DFT results

formula	space group	case	theory	remark	result
rhombohedral AgLiTaNbO6	R3, No. 146	lattice parameters set to NaLiTaNbO6 values	DFT (LDA)	-	mean distance to the nearest neighbour 1.964 Å; mean distance from the Ag site to its 6 nearest neighbours 2.467 Å
cubic Cu7Ni	Fm-3m, No. 225	ε_biax = -2.4% in the (001) plane, all other strains zero	DFT-PBEsol	-	mean distance to the nearest neighbour 2.451 Å; shortest distance from Ni to its first shell of neighbours 2.451 Å; longest distance from Ni to its first shell of neighbours 2.481 Å
HfTiSe2Te2	-	isolated sheet	DFT-PBE	-	mean distance to the nearest neighbour 2.670 Å; height between the outermost atoms 3.358 Å; lattice constant a 3.762 Å; lattice constant b 6.518 Å; mean distance from the Ti site to its 6 nearest neighbours 2.700 Å
HfSnS4	-	isolated sheet, lattice parameters set to TiSnS4 values	DFT (LDA)	-	mean distance to the nearest neighbour 2.498 Å; height between the outermost atoms 3.005 Å; mean distance from the Hf site to its 6 nearest neighbours 2.508 Å
HfNb3Si3Ge	Pm	+1% uniaxial strain along [010], other dimensions held	DFT-PBE	-	mean distance to the nearest neighbour 2.559 Å; shortest distance from Ge to its first shell of neighbours 2.551 Å; longest distance from Ge to its first shell of neighbours 2.887 Å
RbAgO	I4/mmm	-1.5% biaxial strain in the (001) plane, other dimensions held	DFT-r2SCAN	-	mean distance to the nearest neighbour 2.288 Å; shortest distance from O to its first shell of neighbours 2.043 Å; longest distance from O to its first shell of neighbours 2.043 Å
WNbTe4	-	isolated sheet, in-plane εxx = εyy = +2%	DFT-PBEsol	-	mean distance to the nearest neighbour 2.737 Å; height between the outermost atoms 3.770 Å; shortest distance from Te to its first shell of neighbours 2.715 Å; longest distance from Te to its first shell of neighbours 2.813 Å
orthorhombic TiPdSi2	Pmc21, No. 26	ε_biax = +1% in the (100) plane, all other strains zero	DFT-PBEsol	-	mean distance to the nearest neighbour 2.463 Å; shortest distance from Pd to its first shell of neighbours 2.454 Å; longest distance from Pd to its first shell of neighbours 2.818 Å
orthorhombic Ca2In2O5	Ima2, No. 46	lattice parameters set to Sr2In2O5 values	DFT-PBE	doubtful: the cells may differ in a second way, such as a distortion that only some of them made, so their differences needn't come from the stated change	mean distance to the nearest neighbour 2.172 Å; mean distance from the Ca site to its 7 nearest neighbours 2.658 Å
tetragonal Zr4CAs4	I4/mmm, No. 139	ε_biax = -3.6% in the (001) plane, all other strains zero	DFT-PBEsol	-	mean distance to the nearest neighbour 2.438 Å; shortest distance from As to its first shell of neighbours 2.529 Å; longest distance from As to its first shell of neighbours 2.761 Å
Al5P4As	I-4	on the lattice of Al5P4Sb	DFT-PBEsol	-	mean distance to the nearest neighbour 2.415 Å; mean distance from the As site to its 4 nearest neighbours 2.485 Å
Sc2SSeTe	-	isolated sheet	DFT-PBE	-	mean distance to the nearest neighbour 2.660 Å; height between the outermost atoms 6.371 Å; lattice constant a 3.952 Å; mean distance from the Sc site to its 3 nearest neighbours 2.565 Å
ScBi2FeO6	R3	+4.5% shear strain between [11-20] and [0001]	DFT-PBEsol	not the ground state	mean distance to the nearest neighbour 2.045 Å; shortest distance from Bi to its first shell of neighbours 2.249 Å; longest distance from Bi to its first shell of neighbours 2.559 Å
antiperovskite Cr3GaN	-	ε_biax = +2% in the (001) plane, all other strains zero	DFT-PBEsol	-	mean distance to the nearest neighbour 2.066 Å; shortest distance from N to its first shell of neighbours 1.889 Å; longest distance from N to its first shell of neighbours 1.927 Å
rhombohedral Hg5S3SeTe	R3m, No. 160	lattice parameters set to Cd5S3SeTe values	DFT-PBEsol	-	mean distance to the nearest neighbour 2.573 Å; mean distance from the Hg site to its 4 nearest neighbours 2.609 Å
VFe2Al	I4/mmm	on the lattice of MnFe2Al	DFT-PBEsol	-	mean distance to the nearest neighbour 2.423 Å; mean distance from the V site to its 8 nearest neighbours 2.423 Å
TiSnSe4	-	isolated sheet, in-plane εxx = εyy = +0.8%	DFT-PBEsol	-	mean distance to the nearest neighbour 2.588 Å; height between the outermost atoms 3.125 Å; shortest distance from Sn to its first shell of neighbours 2.693 Å; longest distance from Sn to its first shell of neighbours 2.744 Å
rhombohedral Sc4GaN5	R-3m, No. 166	lattice parameters set to Sc4InN5 values	DFT-PBE	-	mean distance to the nearest neighbour 2.269 Å; mean distance from the Ga site to its 6 nearest neighbours 2.233 Å
rhombohedral PbZnSeTe	R3m, No. 160	lattice parameters set to PbSnSeTe values	DFT-PBE	-	mean distance to the nearest neighbour 2.808 Å; mean distance from the Zn site to its 6 nearest neighbours 3.121 Å
trigonal GaAlAsSb	P3m1, No. 156	ε_biax = +2% in the (0001) plane, all other strains zero	DFT (LDA)	-	mean distance to the nearest neighbour 2.512 Å; shortest distance from Ga to its first shell of neighbours 2.459 Å; longest distance from Ga to its first shell of neighbours 2.601 Å
orthorhombic TiWO5	Pmn21, No. 31	lattice parameters set to HfWO5 values	DFT-PBEsol	-	mean distance to the nearest neighbour 1.826 Å; mean distance from the Ti site to its 5 nearest neighbours 2.014 Å
trigonal KAu3O2	P-3m1, No. 164	lattice parameters set to RbAu3O2 values	DFT-PBE	-	mean distance to the nearest neighbour 2.341 Å; mean distance from the K site to its 18 nearest neighbours 3.908 Å
trigonal Hf2NbN3	P-3m1, No. 164	+4.5% strain along [0001], no Poisson relaxation	DFT-PBEsol	-	mean distance to the nearest neighbour 2.244 Å; shortest distance from Nb to its first shell of neighbours 2.271 Å; longest distance from Nb to its first shell of neighbours 2.271 Å
monoclinic SnGeSi4N8	Pm, No. 6	ε_biax = +2.4% in the (001) plane, all other strains zero	DFT-PBE	-	mean distance to the nearest neighbour 1.792 Å; shortest distance from Sn to its first shell of neighbours 1.973 Å; longest distance from Sn to its first shell of neighbours 2.059 Å
SnBiScTe4	-	sheet	DFT-PBE	-	mean distance to the nearest neighbour 3.042 Å; height between the outermost atoms 10.97 Å; lattice constant a 4.362 Å; mean distance from the Sc site to its 6 nearest neighbours 3.002 Å
SnPtCo2O4	C2/m	+1.6% biaxial strain in the (001) plane, other dimensions held	DFT-PBEsol	-	mean distance to the nearest neighbour 1.961 Å; shortest distance from Co to its first shell of neighbours 1.881 Å; longest distance from Co to its first shell of neighbours 1.936 Å
Rb2AgSbCl6	Fm-3m	+2.4% biaxial strain in the (111) plane, other dimensions held	DFT-r2SCAN	-	mean distance to the nearest neighbour 2.891 Å; shortest distance from Ag to its first shell of neighbours 2.728 Å; longest distance from Ag to its first shell of neighbours 2.728 Å
NaCl-type SnSe	-	ε_biax = +1.6% in the (001) plane, all other strains zero	DFT-PBEsol	-	mean distance to the nearest neighbour 2.969 Å; shortest distance from Sn to its first shell of neighbours 2.969 Å; longest distance from Sn to its first shell of neighbours 3.016 Å
orthorhombic In4SbBi3	Amm2, No. 38	+1.6% strain along [010], no Poisson relaxation	DFT-PBEsol	-	mean distance to the nearest neighbour 3.078 Å; shortest distance from Sb to its first shell of neighbours 3.016 Å; longest distance from Sb to its first shell of neighbours 3.056 Å
MgHg3Sn2Se8	C2	on the lattice of MgHg3Ge2Se8	DFT-PBE	-	mean distance to the nearest neighbour 2.598 Å; mean distance from the Sn site to its 4 nearest neighbours 2.571 Å
WReS2Se2	P-6m2	+2.25% biaxial strain in the (0001) plane, other dimensions held	r2SCAN+D3(BJ)	-	mean distance to the nearest neighbour 2.471 Å; shortest distance from W to its first shell of neighbours 2.428 Å; longest distance from W to its first shell of neighbours 2.428 Å
tetragonal Nb3ZrO8	I-42m, No. 121	-	DFT-PBEsol	doubtful: the cell's symmetry or starting geometry may have kept it from a lower structure	mean distance to the nearest neighbour 2.013 Å; shortest distance from Nb to its first shell of neighbours 1.945 Å; longest distance from Nb to its first shell of neighbours 2.044 Å